Crystal  Symmetry  System  Theory  Result
BaNb$_4$O$_6$  P4/mmm, tetragonal  -  r2SCAN with the coupling to phonons  r2SCAN Sommerfeld coefficient 6.65 mJ/(mol K²)
MgCdZn$_2$Te$_4$  I$\bar{4}$2m, tetragonal  (102) face  r2SCAN  valence band maximum below the vacuum level 5.6 eV